First-principles data

Crystal	System	Method	Remark	Result
reaction Mo((CH3)3CN)2(N(CH3)2)2* → Mo((CH3)3CN)2(N(CH3)2)* + N(CH3)2* on Mo(321) precovered with 1.8 (CH3)3CN per nm²	1.67 nm² cell	optB88-vdW//rev-vdW-DF2	the same calculation in rev-vdW-DF2 missed its lab check on clean surfaces' barriers	apparent activation barrier, referenced to the gas-phase reactant -3.39 eV; coverage-induced shift of the transition-state energy from its clean-surface value, both relative to the gas phase 0.99 eV
elementary step HCHO* → CH₂* + O* on C₂H₅-covered Ru(0001) with 5.9 preadsorbed C₂H₅ per nm²	1.02 nm² cell	RPBE//rev-vdW-DF2	any barrier to entering the layer is left out	apparent activation barrier, referenced to the gas-phase reactant 1.10 eV
HI* → H* + I* on CO-precovered Ir(111) (7.8 CO/nm²)	1.03 nm² cell	optB88-vdW//rev-vdW-DF2	the same calculation in rev-vdW-DF2 missed its lab check on clean surfaces' barriers; the layer rearranges into a higher form than its reference, and a lower one may exist; any barrier to entering the layer is left out; the saddle is mainly another motion than the bond's breaking	apparent activation barrier, referenced to the gas-phase reactant -0.25 eV
CH₃CH₂OH* → CH₃CHOH* + H* on Rh(111) with 2.5 Me-amd per nm²	1.57 nm² cell, Me-amd: N,N'-dimethylacetamidinate	rev-vdW-DF2	this method missed its lab check on clean surfaces' barriers; any barrier to entering the layer is left out	apparent activation barrier, referenced to the gas-phase reactant -0.03 eV
reaction SiCl4* → SiCl3* + Cl* on Si-terminated C54-TiSi2(111) precovered with 3.3 (Cp) per nm²	1.82 nm² cell	RPBE//rev-vdW-DF2	-	apparent activation barrier, referenced to the gas-phase reactant 2.28 eV
reaction Ru(EtCp)2* → Ru(cyclo[C(CHCH3)CHCHCHCH])(EtCp)* + H* on Al-terminated RuAl(100) precovered with 2.5 CH3 per nm²	1.61 nm² cell	rev-vdW-DF2	this method missed its lab check on clean surfaces' barriers; any barrier to entering the layer is left out	apparent activation barrier, referenced to the gas-phase reactant 0.24 eV